At the r2SCAN+U level, Mn2O(PO4)2 [Pnma] shows a m$_e$*[010] of 1.4 m_0 and an electron effective mass along the c axis of 2.5 m_0.

At the r²SCAN level, V$_5$S$_4$ [I4/m] shows an interband contribution to ε$_2$ at 0.5 eV of 27, an interband contribution to ε$_2$ at 0.75 eV of 29, an interband contribution to ε$_2$ at 1 eV of 24, an interband contribution to ε$_2$ at 1.25 eV of 27, an interband contribution to ε$_2$ at 1.5 eV of 25 and an interband contribution to ε$_2$ at 2 eV of 18.

According to HSE06, RbGdCdSe3 [Cmcm] has a theoretical smallest valence-to-conduction band separation at the same k-point of 3.00 eV.

According to r²SCAN, Al$_3$Pt$_4$MgSr$_2$ [P$\bar{4}$m2] has an unscreened Drude plasma energy of 4.84 eV, a minimum Drude plasma frequency over polarization directions of 3.99 eV, a lowest plasmon excitation energy of 11.55 eV, a Q$_{LSP}$ (−ε′/ε″) at 633 nm of 0.69, a solar absorptance of an opaque sample of 32 % and a visible transmittance T$_{vis}$ at a film thickness of 10 nm of 34 %.

At the r2SCAN+rVV10 level, C$_8$H$_7$BF$_3$K [Pca2$_1$] shows a dE_g/dP of -88.1 meV/GPa, a theoretical slope of E$_g$ versus the natural logarithm of volume of 0.92 eV, a theoretical hydrostatic deformation potential of the lowest direct gap (dE/d ln V) of 0.93 eV and a bulk modulus of elasticity of 10.4 GPa.

According to r2SCAN+rVV10, HgAgTl$_2$Cl$_6$ [C2/m] has a DOS-weighted average of E − E$_{VBM}$ over occupied Hg 5d states of -6.21 eV, a n(Cl 3p) per atom summed over filled states of 5.5 and a DOS-weighted average of E − E$_{VBM}$ over occupied Cl 3p states of -2.34 eV.

According to r2SCAN+U, MnBiF$_5$ [C2/c] (remark: elastically unstable) has a density of 6.49 g/cm³.

According to r2SCAN+rVV10, Bi$_3$In [C222] has an unscreened Drude plasma energy of 7.26 eV, a minimum Drude plasma frequency over polarization directions of 6.99 eV, a lowest plasmon excitation energy of 13.41 eV, a Q$_{LSP}$ (−ε′/ε″) at 633 nm of 1.8, a solar absorptance of an opaque sample of 16 % and a visible transmittance T$_{vis}$ at a film thickness of 10 nm of 20 %.

According to r²SCAN, LiVO2(IO3)2 [P21/c] has a shear modulus of 33.2 GPa, a Young modulus of 80.1 GPa, a negative ratio of transverse to axial strain of 0.20, a density of 4.67 g/cm³, a bulk modulus of elasticity of 41.4 GPa and a universal anisotropy factor A$_U$ of 0.72.

According to r²SCAN, GaCu$_2$SmSr$_2$O$_7$ [Ima2] has a b-axis hole mass m$_h$,b of 0.33 m_0 and a hole mass parallel to the c-axis of 0.50 m_0.

According to r2SCAN+U, Fe$_4$CoZnO$_8$ [F$\bar{4}$3m] has a bulk/shear modulus ratio of 2.49, a longitudinal sound velocity of 7.35 km s⁻¹, a v$_t$ of 3.76 km s⁻¹, an average sound velocity of 4.21 km s⁻¹, a θ$_{Debye}$ of 567 K and a minimum lattice thermal conductivity of 1.7 W/(m·K).

According to r²SCAN, ZnAuCu$_2$ [P4/mmm] has an absorptive part ε$_2$ of the interband dielectric function averaged from 800 to 2500 nm of 18.

At the r²SCAN level, the 121Sb nuclear gamma resonance (NGR) spectrum of Rh$_5$Hf$_2$Sb [Pbam] shows an isomeric shift of Sb referred to InSb of 3.34 mm/s, a Sb quadrupole coupling constant of -4.86 mm/s, a V$_{zz}$(Sb) of 11.1 ×10²¹ V/m² and an electric field gradient asymmetry η at the antimony nucleus of 0.37.

At the r²SCAN level, AlV$_2$C [R$\bar{3}$m] shows a reflectance (λ = 450 nm) of 49 %, a reflectance (λ = 550 nm) of 49 %, a reflectance (λ = 633 nm) of 49 % and a reflectance (λ = 650 nm) of 51 %.

At the r²SCAN level, SnNi$_7$ [Fm$\bar{3}$m] shows a n(Ni 3d) per atom summed over filled states of 8.8, an occupied Ni 3d band centre relative to E$_F$ of -2.10 eV, a n(Sn 5s) per atom summed over filled states of 1.4, an occupied Sn 5s band centre relative to E$_F$ of -9.07 eV, a n(Sn 5p) per atom summed over filled states of 3.1 and an occupied Sn 5p band centre relative to E$_F$ of -5.01 eV.

At the r2SCAN+U level, Sn$_2$MnF$_6$ [C2/c] shows a n(F 2p) per atom summed over filled states of 5.7 and a DOS-weighted average of E − E$_{VBM}$ over occupied F 2p states of -4.25 eV.